| Compound | Space group | Case | Theory | Remark | Result |
|---|---|---|---|---|---|
| reaction H2* → 2 H* on Ru(0001) precovered with 1.3 dmbd per nm² | - | 1.59 nm² cell, dmbd: 2,3-dimethylbutadiene | r2SCAN+rVV10//rev-vdW-DF2 | not checked against measurements | surface reaction energy ΔE, each adsorbate in its own cell -0.71 eV |
| gas-phase dissociation Ni(CO)2(NCMe)⁺ → Ni(CO)(NCMe) + CO⁺ | - | NCMe: acetonitrile | ωB97M-V//ωB97X-D3(BJ) | not checked against measurements; the double hybrid and the other functionals disagree | dissociation energy at 0 K 9.09 eV |
| IrAl | Pm-3m | free-standing 1.47 nm diameter [100] nanowire, 38 atoms per repeat, as Al19Ir19 | RPBE on rescaled r2SCAN geometries | this method missed its lab check on elements' work functions | WF 4.30 eV |
| a-InGaZnO4 (cooling rate 3 K/ps) | - | O atom (bonded to 1 In and 2 Ga; 3.82 Å from the defect) at an O vacancy holding two H (charge +2; as one H on metal and a hydroxyl; the missing O was bonded to 2 In and 1 Zn; nearest metals In at 2.1 Å, Zn at 2.1 Å, In at 2.2 Å, Ga at 2.9 Å and Zn at 3.4 Å) | r2SCAN | such values missed their lab check; a learned potential made the glass | NQCC C_Q for ¹⁷O 4.85 MHz; electric field gradient asymmetry parameter 0.32 |
| Si vacancy defect near the (001) Si/Si4O5N2 interface | - | 4-fold Si-coordinated site in Si, 3.3 Å away from interface 2, E_F = E_V(Si), μ from elemental Si | r2SCAN | one site in one model; probably a metastable form; not converged with the cell's size; not checked against measurements | defect formation energy in charge state -1 3.98 eV |
| [Ga(H2O)6]³⁺(aq) + C4H4NO2⁻(aq) ⇌ [Ga(C4H5NO2)(OH)(H2O)4]²⁺(aq) + H2O | - | ligand, in any protonation state: succinimidate | ωB97M-V/SMD//B3LYP-D4 with no outer waters | this method missed its lab check; the method's mean absolute error on like measurements is 8.1 log units | log10 of the complex formation constant at 25 °C 15.3; ΔG° of reaction at 25 °C -87.2 kJ/mol |
| corundum (Al2O3) | - | Mg replacing Al (Mg_Al), charge +1, spin 1, about C1 symmetry, nucleus: Mg with 6 O at 1.94 to 2.36 Å, part of the defect, 2.36 Å from the atom with the most spin | HSE06 | the isotropic part lacks core polarization | isotropic hyperfine constant a(²⁵Mg) 1.01 MHz; magnesium-25 anisotropic HFCC b defined by A∥ = a_iso + 2b -0.30 MHz |
| aqueous-phase ligand exchange [Ce(C2H3O2)(H2O)7]²⁺ + C2H3O2⁻ → [Ce(C2H3O2)2(H2O)6]⁺ + H2O | - | ligand, in any protonation state: acetate | ωB97M-V/SMD//B3LYP-D4 with no outer waters | this method missed its lab check; the method's mean absolute error on like measurements is 8.1 log units | log10 of the complex formation constant at 25 °C 6.3; ΔG° of reaction at 25 °C -35.7 kJ/mol |
| amorphous Si3N4 with surface densities of 4.3 NH2 and 4.3 NH per nm² | - | reaction N-H* + WOCl4 → N-WOCl3* + HCl, supercell area 1.16 nm², p_gas = 10 Pa | transition-state theory on rev-vdW-DF2//r2SCAN+rVV10 | this method missed its lab check on sticking probabilities; includes a surface proton's move; its edge-sharing tetrahedra may be unusually reactive; one patch of a glass that a learned potential made; the saddle may be that of another motion; the slab has a lower form | log10 of the net rate per site in s⁻¹ at 150 °C, ignoring competing reactions 0.6; log10 of the net rate per site in s⁻¹ at 250 °C, ignoring competing reactions 3.4; log10 of the net rate per site in s⁻¹ at 350 °C, ignoring competing reactions 4.0; log10 of the net rate per site in s⁻¹ at 450 °C, ignoring competing reactions 3.8 |
| breaking of the silicon-silicon bond in SiH2(OH)-SiH2OH (a molecular model of silicon) by the HF2⁻ ion in water | - | 3 extra explicit H2O, [etchant] = 1 M, associative alternative to the lowest pathway found | ωB97M-V/C-PCM//B3LYP-D4 | this method missed its lab check | Gibbs energy of activation at 25 °C taken as the largest increase from the reactants or any preceding minimum 68.4 kJ/mol |
| reaction Co(CH2CHCH2)(CO)3(g) + 4 SiH2I2(g) → CoSi2(s) + 2 SiI4(g) + CH3CHCH2(g) + 3 CO(g) + 7/2 H2(g) | - | - | ωB97M(2) with measured sublimation enthalpies and rev-vdW-DF2's formation energy of the solid | the same calculation in ωB97M-V missed its lab check | reaction enthalpy ΔH at T = 298 K 1.59 eV |
| gas-phase reaction [GeMe2]2 → 2 GeMe2 | - | - | CCSD(T)//PBE0-D3(BJ) | not checked against measurements; a structure keeps a stray imaginary mode | ΔH_diss at 298 K 161.1 kJ/mol |
| AlCl4* → AlCl3* + Cl* on Al/Co-terminated CoAl(110) | - | - | r2SCAN+rVV10//rev-vdW-DF2 | this method puts whole depositions too far uphill; a bond is so stretched that an adsorbate may be little more than its pieces; the slab's lower magnetic state isn't used | surface reaction energy ΔE, each adsorbate in its own cell 0.12 eV |
| *HCOOH + *F → *HCOO + *HF on Ir(211) | - | - | harmonic transition-state theory on rev-vdW-DF2 | this method missed its lab check on barriers; a lower minimum lies just before the saddle; the saddle is mainly another motion than the bond's breaking | log10 of the forward rate constant in s⁻¹ at 200 °C, per site at unit coverages 12.3; log10 of the forward rate constant in s⁻¹ at 300 °C, per site at unit coverages 12.3; log10 of the forward rate constant in s⁻¹ at 400 °C, per site at unit coverages 12.2 |
| amorphous Ga-Zn oxide (Ga:Zn = 1:5) | - | Zn atom (bonded to 4 O at 1.94 to 2.04 Å), defect-free, quenched sample 1 | r2SCAN | such values missed their lab check; a learned potential made the glass | ⁶⁷Zn NQCC (C_Q) 12.8 MHz; electric field gradient asymmetry parameter 0.84 |
| Mo(110), with half a layer of O in threefold hollows (2×1) | - | surface Mo atom (bonded to O and 10 Mo, and to 2 C of the adsorbate; 0.9 Å below the adsorbate-free surface's top heavy atom) beside intact adsorbed tricarbonyl(1,3-cyclohexadiene)ruthenium, coverage 0.89 per nm² | r2SCAN+rVV10 | at best metastable, as a reacted form is lower | length of the Mo–O bond 2.12 Å; Mo-Mo bond length (min) 2.60 Å; length of the longest molybdenum–molybdenum bond 3.33 Å; length of the shortest molybdenum–carbon bond to the adsorbate 2.33 Å; Mo-C bond length to adsorbate (max) 2.34 Å |
| AlMe2Cl adsorbed on hydroxylated monoclinic HfO2(001), with 7.6 bridging OH per nm² | - | molecular adsorption, coverage 0.95 nm⁻² | HSE06-D3//r2SCAN+rVV10 | not checked against measurements | adsorption energy referenced to half a gas-phase [AlMe2Cl]2 molecule -1.69 eV |
| Ag single atom on pristine GaSe monolayer, free-standing | - | - | rev-vdW-DF2 on r2SCAN+rVV10 geometries | the same calculation in r2SCAN+rVV10 missed its lab check | depth of the deepest binding site below the free-atom energy (positive if bound) 0.60 eV; transition-state energy for penetration relative to the free atom 0.76 eV |
| amorphous In-Ga oxide (In:Ga = 3:1) | - | O atom (bonded to 3 In at 2.07 to 2.25 Å), defect-free, quenched sample 4 | HSE06 on r2SCAN geometries | such values missed their lab check; a learned potential made the glass | NQCC C_Q for ¹⁷O -3.41 MHz |
| the aqueous cleavage of the Si-Si bond of Si(SiH3)(CH3)(OH)-SiH3 (a cluster model of silicon with carbon) by OH⁻ | - | 3 further explicit waters, etchant at 1 mol/L, an alternative to the lowest path found, direct path with no adduct | ωB97M-V/SMD//B3LYP-D4 | this method missed its lab check | Gibbs energy of activation at 25 °C taken as the largest increase from the reactants or any preceding minimum 66.0 kJ/mol |
| gaseous MoCl4I | - | name: tetrachloroiodomolybdenum | B2GP-PLYP-D3(BJ)//ωB97X-D3(BJ) | not checked against measurements; a ground state's spin is unsure | adiabatic ionization energy 8.53 eV |
| amorphous SiO2 with 4.1 OH per nm² | - | reaction O-H* + MoCl5 → O-MoCl4* + HCl at a full inhibitor layer of butylphosphonic acid (bound by BuPO3H2 + OH* → PC4H10O3* + H2O; 3.4 per nm²), 1.45 nm² cell | optB88-vdW//r2SCAN+rVV10 | not checked against measurements; a higher saddle may lie on the way; from a constrained structure, not a true saddle; one patch of a glass that a learned potential made; the slab has a lower form | ΔE_TS (vs. separated reactants) 2.16 eV; activation energy E_a referenced to the adsorbed state 3.13 eV; transition-state destabilization by the inhibitor (positive if raised), inhibited minus uninhibited surface at their respective best sites 2.78 eV |
| wurtzite ZnO | P63mc | As on O's site, charge 0, spin 1/2, about Cs symmetry, nucleus: O with 4 Zn at 1.97 to 1.98 Å, 3.21 Å from the atom with the most spin | HSE06 | - | ¹⁷O principal hyperfine coupling constant (smallest in magnitude) -19.5 MHz; ¹⁷O A-tensor eigenvalue of intermediate magnitude -19.6 MHz; ¹⁷O principal hyperfine coupling constant (largest in magnitude) -47.8 MHz; core spin-polarisation contribution to A_iso(¹⁷O) 7.79 MHz |
| polar orthorhombic (Pca21) HfO2 with Y on 18.8% of the cation sites and compensating vacancies on 4.69% of the O sites | - | stress-free, one quasi-random Hf26Y6O61 cell | PBEsol | not checked against measurements; the polar phase is strongly distorted | K_VRH 202 GPa; Hill average of the shear modulus, μ_H 87 GPa |
| AlBrCl(ads) on Al3Ti(110) with Al termination | - | - | optB88-vdW//rev-vdW-DF2 | the same calculation in rev-vdW-DF2 missed its lab check | energy of formation from Al(s), HBr(g), HCl(g) and H2(g) -3.68 eV |
| parallel-aligned GaS homobilayer with AbbA-BccB stacking order | - | stacking read from the bottom up, capitals denote anions, electrostatically doped in a symmetric double-gate geometry, carrier temperature 300 K, ions clamped | rev-vdW-DF2 | not checked against measurements | fraction of the 2DEG in layer 1 from the bottom at sheet density n_s = 0.3×10¹³ cm⁻² 0.52; fraction of the 2DEG in layer 2 from the bottom at sheet density n_s = 0.3×10¹³ cm⁻² 0.48; fraction of the 2DEG in layer 1 from the bottom at sheet density n_s = 1×10¹³ cm⁻² 0.51; fraction of the 2DEG in layer 2 from the bottom at sheet density n_s = 1×10¹³ cm⁻² 0.49; fraction of the 2DEG in layer 1 from the bottom at sheet density n_s = 3×10¹³ cm⁻² 0.50; fraction of the 2DEG in layer 2 from the bottom at sheet density n_s = 3×10¹³ cm⁻² 0.50 |
| the gas-phase reaction SiCl3OC(CH3)(CHC(CH3)(O)) → SiCl3OC(CH3)(CHC(CH2)(O)) + H | - | - | a collision-limit estimate on ωB97M(2)//PBE0-D3(BJ) with Lindemann falloff | not checked against measurements | log10 of the upper limit to the rate constant in s⁻¹ at 300 °C in 100 Pa of N2 -19.0 |
| a-In–Ga–Zn–O with cation ratio In:Ga:Zn = 3:1:2 | - | O atom (bonded to 2 In and 1 Ga; 2.59 Å from the defect) at an O vacancy holding one H (charge +1; as H on metal; the missing O was bonded to 2 In, 1 Ga and 1 Zn; nearest metals In at 2.0 Å, In at 2.2 Å, Ga at 2.3 Å, Zn at 2.9 Å and Ga at 3.3 Å) | r2SCAN | not checked against measurements; a learned potential made the glass; without the cell's charged background, about 0.2 eV higher per unit of positive charge; with the core hole its sign may differ | initial-state O 1s core-level binding energy shift relative to the O average in the defect-free film 0.34 eV; initial-state O 1s core-level binding energy shift relative to the same atom in the defect-free structure 0.04 eV |
| amorphous In-Ga-Zn oxide (In:Ga:Zn = 1:1:4) | - | O atom (of a hydroxyl; neighbours Zn at 2.00 Å (which has 4 O), Zn at 2.03 Å (4 O), Zn at 2.08 Å (6 O); H at 1.002 Å; 1.0 Å from the defect) at interstitial H (charge +1; as a hydroxyl; nearest metals Zn at 2.4 Å, Zn at 2.4 Å, Zn at 2.5 Å, Zn at 2.7 Å and Zn at 2.8 Å) | r2SCAN with a full core hole | such values missed their lab check; a learned potential made the glass | O K-edge onset energy relative to that of the same atom in the defect-free cell 1.63 eV; O K-edge XAS centroid shift vs. the same atom in the defect-free structure 1.17 eV |
| monoclinic HfO2(001) film on an amorphous SiO2 substrate | - | Hf atom (bonded to 7 O at 2.05 to 2.27 Å; 2.6 Å from the defect's centre; 1.0 Å into the monoclinic HfO2 from the interface) at an O vacancy with added 2 H (charge +4; 0.9 Å into the amorphous SiO2 from the interface) in a stack | HSE06 ΔSCF | atoms' shifts narrowly missed their lab check; one small model of the interface; includes a wider rearrangement of the stack; atoms move off their sites; the passivant doesn't stay bonded at the defect; the defect has rebonded away from its first site; the frozen core made Hf's shifts 21% too large in test molecules | E_B(Hf 4f) − mean E_B(Hf 4f, interior of defect-free monoclinic HfO2) 1.54 eV |
| Al_5/InP(110) (clean surface) | - | - | r2SCAN+rVV10 | this method missed its lab check; reactions weren't searched for, so a lower one may exist | energy of the surface-bond-breaking configuration relative to the lowest-energy intact configuration -0.14 eV |
| gaseous ZrClI | - | name: chloroiodozirconium | ωB97M-V//ωB97X-D3(BJ) | not checked against measurements; a ground state's spin is unsure | adiabatic EA 1.66 eV |